At the r2SCAN level, hexagonal V4GePN2 [#187] shows a largest spin moment within a sphere of 0.98 μB and a best other order less best altermagnet of -22 meV per magnetic atom.

According to r2SCAN, tetragonal Cr4CoIr3 [#139] has a largest spin moment within a sphere of 2.64 μB.

According to r²SCAN+U, orthorhombic RaGd2CoO5 [#71] has a largest spin moment within a sphere of 6.86 μB.

At the r2SCAN level, hexagonal Zr2PtAl3 [#194] shows a largest spin moment within a sphere of 0.30 μB and a best other order less best altermagnet of -12 meV per magnetic atom.